First-principles data

- monoclinic SnCu2MgSSe3 (Cm, #8): PET-OMat-S (machine-learned potential) G_VRH 21.09 GPa, Young's modulus (Voigt–Reuss–Hill average) 56.14 GPa, isotropic Poisson ratio (VRH) 0.331, polycrystalline P-wave velocity 4.204 km/s, shear sound speed (polycrystalline) 2.114 km/s, elastic Debye temperature θD 245.7 K
- orthorhombic ordered Ga0.5Al0.5P (Pmm2, #25): DFT-r2SCAN G_VRH 55.05 GPa, Young's modulus (Voigt–Reuss–Hill average) 137.0 GPa, isotropic Poisson ratio (VRH) 0.244, estimated Vickers hardness (empirical correlation) 8.313 GPa, polycrystalline P-wave velocity 7.092 km/s
- tetragonal CuCaAsN (P4/nmm, #129): PET-OMat-S (machine-learned potential) G_VRH 35.75 GPa, Young's modulus (Voigt–Reuss–Hill average) 94.10 GPa, C11 123.5 GPa, C12 55.25 GPa, C13 59.33 GPa, C33 186.7 GPa
- tetragonal yttrium gallium silicide Y2GaSi2 (P4/mbm, #127): DFT-PBEsol G_VRH 55.06 GPa, Young's modulus (Voigt–Reuss–Hill average) 135.0 GPa, C11 112.8 GPa, C12 55.70 GPa, C13 61.87 GPa, C33 170.1 GPa
- rhombohedral Ga3AlInCuO8 (R3m, #160): MACE-MPA-0 (machine-learned potential) G_VRH 60.16 GPa, Young's modulus (Voigt–Reuss–Hill average) 159.9 GPa, frequency of the highest optical mode at Γ in the computed cell 671.0 cm^-1, alloy formation enthalpy from the F-43m parent compounds CuInAl4O8 and CuInGa4O8 3.907 meV per atom, isotropic Poisson ratio (VRH) 0.329, polycrystalline P-wave velocity 6.362 km/s
- orthorhombic strontium copper indium sulfide SrCuInS3 (Cmcm, #63): DFT-PBEsol G_VRH 19.61 GPa, Young's modulus (Voigt–Reuss–Hill average) 52.99 GPa, isotropic Poisson ratio (VRH) 0.351, polycrystalline P-wave velocity 4.146 km/s, shear sound speed (polycrystalline) 1.985 km/s
- monoclinic Al3Ti6CN2 (Cm, #8): MACE-MPA-0 (machine-learned potential) G_VRH 98.22 GPa, Young's modulus (Voigt–Reuss–Hill average) 241.5 GPa, frequency of the highest optical mode at Γ in the computed cell 614.3 cm^-1, alloy formation enthalpy from the R3m parent compounds Ti2AlN and Ti2AlC -4.050 meV per atom, isotropic Poisson ratio (VRH) 0.229, polycrystalline P-wave velocity 8.135 km/s
- monoclinic ordered Cs0.2K0.6Rb0.2F (Cm, #8): PET-MAD-S 1.6+D3(BJ) (machine-learned potential) G_VRH 15.01 GPa, Young's modulus (Voigt–Reuss–Hill average) 39.11 GPa, frequency of the highest optical mode at Γ in the computed cell 263.4 cm^-1, alloy formation enthalpy from the C2/m parent compounds CsRb4F5 and CsK4F5 1.898 meV per atom, isotropic Poisson ratio (VRH) 0.303, polycrystalline P-wave velocity 3.920 km/s
- Mg4CdS5 (I-4m2): PET-OMAD-S (machine-learned potential) G_VRH 17.19 GPa, Young's modulus (Voigt–Reuss–Hill average) 46.84 GPa, C11 85.27 GPa, C12 35.04 GPa, C13 50.41 GPa, C33 68.12 GPa
- tetragonal vanadium rhodium silicide V2RhSi2 (P4/mbm, #127): PET-OMat-S (machine-learned potential) G_VRH 94.68 GPa, Young's modulus (Voigt–Reuss–Hill average) 240.2 GPa, C11 343.9 GPa, C12 127.3 GPa, C13 135.5 GPa, C33 171.7 GPa
- In5P4Sb (Imm2): DFT-PBEsol G_VRH 29.12 GPa, Young's modulus (Voigt–Reuss–Hill average) 75.21 GPa, isotropic Poisson ratio (VRH) 0.291, estimated Vickers hardness (empirical correlation) 4.397 GPa, polycrystalline P-wave velocity 4.431 km/s, shear sound speed (polycrystalline) 2.405 km/s
- HfRuCoAl (F-43m): DFT-HSE06 G_VRH 133.7 GPa, Young's modulus (Voigt–Reuss–Hill average) 329.7 GPa, C11 386.1 GPa, C12 116.1 GPa, C44 132.8 GPa, isotropic Poisson ratio (VRH) 0.233
- monoclinic PtTiS2Se2 (Cm, #8): rev-vdW-DF2 G_VRH 22.93 GPa, Young's modulus (Voigt–Reuss–Hill average) 57.82 GPa, isotropic Poisson ratio (VRH) 0.261
- tetragonal dysprosium ruthenium silicide DyRuSi3 (I4mm, #107): MACE-MPA-0 (machine-learned potential) G_VRH 42.01 GPa, Young's modulus (Voigt–Reuss–Hill average) 112.2 GPa, C11 140.2 GPa, C12 76.62 GPa, C13 97.35 GPa, C33 245.6 GPa
- tetragonal intermetallic Hf2CrIn (P4/mmm, #123): PET-OMat-S (machine-learned potential) G_VRH 35.61 GPa, Young's modulus (Voigt–Reuss–Hill average) 96.15 GPa, C11 180.1 GPa, C12 77.30 GPa, C13 97.31 GPa, C33 102.6 GPa
- orthorhombic ordered Ta0.5Nb0.5Co2B2 (Cmmm, #65): PET-OMat-S (machine-learned potential) G_VRH 157.1 GPa, Young's modulus (Voigt–Reuss–Hill average) 395.6 GPa, frequency of the highest optical mode at Γ in the computed cell 632.4 cm^-1, alloy formation enthalpy from the I4/mmm parent compounds NbCo2B2 and TaCo2B2 0.494 meV per atom, isotropic Poisson ratio (VRH) 0.259, polycrystalline P-wave velocity 7.138 km/s
- monoclinic HgBa2AsSb (P2_1/m, #11): DFT-PBEsol G_VRH 13.52 GPa, Young's modulus (Voigt–Reuss–Hill average) 34.82 GPa, isotropic Poisson ratio (VRH) 0.288, polycrystalline P-wave velocity 2.678 km/s, shear sound speed (polycrystalline) 1.462 km/s, elastic Debye temperature θD 148.0 K
- V5RuSi2 (P-4m2): PET-OMAD-S (machine-learned potential) G_VRH 118.5 GPa, Young's modulus (Voigt–Reuss–Hill average) 298.5 GPa, C11 368.5 GPa, C12 130.7 GPa, C13 109.1 GPa, C33 426.0 GPa
- CoPt7 (Fm-3m): PET-OMat-S (machine-learned potential) G_VRH 63.04 GPa, Young's modulus (Voigt–Reuss–Hill average) 172.8 GPa, C11 277.6 GPa, C12 195.4 GPa, C44 83.95 GPa, isotropic Poisson ratio (VRH) 0.371
- rhombohedral intermetallic Rh2Cu3 (R-3m, #166): PET-MAD-S 1.6 (machine-learned potential) G_VRH 79.84 GPa, Young's modulus (Voigt–Reuss–Hill average) 206.2 GPa, C11 301.9 GPa, C12 102.6 GPa, C13 101.5 GPa, C33 272.1 GPa
- rhombohedral gold indium tin antimonide Au2In2SnSb (R3m, #160): PET-OMat-S (machine-learned potential) G_VRH 6.32 GPa, Young's modulus (Voigt–Reuss–Hill average) 18.34 GPa, C11 73.77 GPa, C12 60.79 GPa, C13 53.45 GPa, C33 73.21 GPa
- cubic intermetallic ZnYScAl (F-43m, #216): SevenNet-0 (machine-learned potential) G_VRH 17.43 GPa, Young's modulus (Voigt–Reuss–Hill average) 48.17 GPa, C11 81.50 GPa, C12 60.90 GPa, C44 24.81 GPa, isotropic Poisson ratio (VRH) 0.382
- monoclinic bismuth scandium sulfide BiScS3 (P2_1/m, #11): MACE-MPA-0 (machine-learned potential) G_VRH 13.89 GPa, Young's modulus (Voigt–Reuss–Hill average) 36.68 GPa, isotropic Poisson ratio (VRH) 0.320, polycrystalline P-wave velocity 3.429 km/s, shear sound speed (polycrystalline) 1.764 km/s, elastic Debye temperature θD 198.4 K
- rhombohedral CuGeAsSe (R3m, #160): SevenNet-l3i5 (machine-learned potential) G_VRH 18.15 GPa, Young's modulus (Voigt–Reuss–Hill average) 49.03 GPa, C11 79.35 GPa, C12 45.21 GPa, C13 37.99 GPa, C33 92.46 GPa
- hexagonal lithium barium copper phosphide LiBa2CuP2 (P-6m2, #187): PET-MAD-S 1.6+D3(BJ) (machine-learned potential) G_VRH 34.71 GPa, Young's modulus (Voigt–Reuss–Hill average) 85.12 GPa, C11 97.73 GPa, C12 26.01 GPa, C13 32.19 GPa, C33 89.78 GPa
- rhombohedral SrBiSbSnO6 (R3, #146): DFT-r2SCAN (remark: doubtful: the cell is unstable against strain in DFT) G_VRH 19.76 GPa, Young's modulus (Voigt–Reuss–Hill average) 48.16 GPa, C11 97.35 GPa, C12 61.54 GPa, C13 -1.55 GPa, C33 26.82 GPa
- rhombohedral ordered Cd0.5Zn0.5S0.25Se0.75 (R3m, #160): MACE-MPA-0 (machine-learned potential) G_VRH 17.48 GPa, Young's modulus (Voigt–Reuss–Hill average) 46.72 GPa, C11 73.87 GPa, C12 33.20 GPa, C13 31.09 GPa, C33 92.13 GPa
- SrCaSn (F-43m): DFT-PBEsol G_VRH 17.85 GPa, Young's modulus (Voigt–Reuss–Hill average) 44.63 GPa, C11 60.51 GPa, C12 14.40 GPa, C44 15.03 GPa
- trigonal strontium calcium phosphide SrCa2P2 (P-3m1, #164): PET-OMAD-S+D3(BJ) (machine-learned potential) G_VRH 23.45 GPa, Young's modulus (Voigt–Reuss–Hill average) 59.50 GPa, C11 85.59 GPa, C12 33.47 GPa, C13 35.79 GPa, C33 39.45 GPa
- monoclinic Al5N2As3 (Cm, #8): PET-OMAD-S (machine-learned potential) G_VRH 51.18 GPa, Young's modulus (Voigt–Reuss–Hill average) 130.9 GPa, isotropic Poisson ratio (VRH) 0.279, polycrystalline P-wave velocity 6.591 km/s, shear sound speed (polycrystalline) 3.652 km/s, elastic Debye temperature θD 473.1 K
- orthorhombic intermetallic RhPt2Cu (Pmmm, #47): SevenNet-0 (machine-learned potential) G_VRH 48.68 GPa, Young's modulus (Voigt–Reuss–Hill average) 135.6 GPa, isotropic Poisson ratio (VRH) 0.393, polycrystalline P-wave velocity 4.156 km/s, shear sound speed (polycrystalline) 1.747 km/s, elastic Debye temperature θD 241.3 K
- SnPb2SiO8 (P2/m): MACE-MPA-0 (machine-learned potential) G_VRH 72.61 GPa, Young's modulus (Voigt–Reuss–Hill average) 189.9 GPa, isotropic Poisson ratio (VRH) 0.308, polycrystalline P-wave velocity 5.832 km/s, shear sound speed (polycrystalline) 3.073 km/s, elastic Debye temperature θD 441.9 K